Crystal; System; Theory; Remark; Result
amorphous In-Ga-Zn oxide (In:Ga:Zn = 3:2:1); "H atom (neighbours In at 1.80 Å (which has 5 O), In at 2.36 Å (5 O); nearest O at 2.77 and 2.83 Å) at an O vacancy holding one H (charge +1; as H on metal; the missing O was bonded to 3 In; nearest metals In at 2.0 Å, In at 2.5 Å, In at 3.2 Å, In at 3.3 Å and Ga at 3.5 Å)"; LAK on r2SCAN geometries; "such values missed their lab check, which had only other elements; a learned potential made the glass"; "²H C_Q 0.045 MHz; quadrupolar asymmetry parameter ηQ 0.26"
(0001)-oriented α-Al2O3 with its surface hydroxylated to 15.3 bridging OH per nm²; intact adsorbed (benzene)(1,3-cyclohexadiene)ruthenium, areal coverage of 0.73 per square nanometer; r2SCAN on r2SCAN+rVV10 geometries; -; vacuum-level shift upon adsorption (vs. the adsorbate-free surface) 0.15 eV
m-HfO2(-111) chlorinated to 9.2 Cl per nm²; ligand transfer Cl* + Zn(CH3)2 → CH3* + ZnCl(CH3), which hands CH3 to a top Hf atom (originally bonded to 4 O and 3 Cl), surface area of 1.31 nm² per cell; rev-vdW-DF2//r2SCAN+rVV10; "not checked against measurements; a far lower form of the product probably exists; includes the strain of a crowded layer; the product has a lower form"; "ΔE_rxn (separated reactants → separated products) 1.33 eV; energy to desorb the gaseous product 0.71 eV"
HCOOH(ads) → COOH(ads) + H(ads) on Ru(0001) at a PF3 precoverage of 2.9 nm⁻²; in-plane cell area 1.02 nm²; rev-vdW-DF2; -; "transition-state C–H bond length for the bond being broken 1.39 Å; imaginary frequency of the transition state (magnitude, rigid slab) 464 cm-1; q_Bader(ads) at the TS -0.47 e; zero-point vibrational energy correction to the forward reaction barrier -0.14 eV"
the gas-phase protolysis W(CH3)6 + HCOOH → W(HCOO)(CH3)5 + CH4; -; ωB97X-D3(BJ); -; "W–O internuclear separation for the new bond in the first-listed product 2.25 Å; Mayer bond index for the W-O bond formed in the first product 0.96; W Hirshfeld charge (first product) 0.65 e; newly formed H–C bond distance in product 2 1.10 Å; BO_Mayer(H–C) of the new bond in product 2 1.00"
a-GaZnO (Ga:Zn = 5:1); "O atom (bonded to 3 Ga; 2.69 Å from the defect) at an O vacancy (charge +2; the missing O was bonded to 2 Ga and 1 Zn; nearest metals Zn at 2.1 Å, Ga at 2.4 Å, Ga at 2.6 Å, Ga at 2.9 Å and Ga at 3.2 Å)"; r²SCAN; "such values missed their lab check; a learned potential made the glass"; "nuclear quadrupole coupling constant C_Q of ¹⁷O 6.62 MHz; quadrupolar asymmetry parameter ηQ 0.19"
α-gallia; O-site S (SO), uncharged defects, mean over crystal directions; HSE06 (partly with r2SCAN force constants) + T-matrix and Boltzmann transport; the same calculation in r2SCAN missed its lab check; "phononic thermal conductivity at 300 K with 1 × 10¹⁷ defects per cubic centimeter 14.7 W/(m·K); κL at 300 K with 1 × 10¹⁸ defects/cm³ 14.7 W/(m·K); 300 K lattice thermal conductivity at a defect density of 1E19 cm-3 14.5 W/(m·K); lattice thermal conductivity at 300 K for a defect concentration of 1 × 10²⁰ cm⁻³ 13.2 W/(m·K); κ_lat(300 K) at a defect concentration of 1×10²¹ cm⁻³ 8.61 W/(m·K)"
initially clean monoclinic WO3(001) with 3.7 HF per nm² adsorbed; surface area of 1.08 nm² per cell; r2SCAN+rVV10; -; shift of the vacuum level from the unmodified surface, relative to the potential deep in the slab 0.09 eV